Calculated properties

Task: estimate the HSE06@PBE result for TaSbO5 (P2/m).
Answer: theoretical electronic band gap 2.56 eV

Task: estimate the LDA (VWN) result for GeBi2Sb2Te7 (P-3m1).
Answer: theoretical electronic band gap 0.24 eV

Task: estimate the revPBE result for B2 ZrRu (Pm-3m) (at 5 GPa).
Answer: density of states N(E) averaged over approximately E_F ± 0.2 eV 0.301 states/eV per atom and mean Fermi velocity ⟨v_F⟩ 6.107 10⁵ m/s

Task: estimate the DFT-PBE result for BaPbZrHfO6 (Pmm2).
Answer: heat of formation -3.07 eV atom⁻¹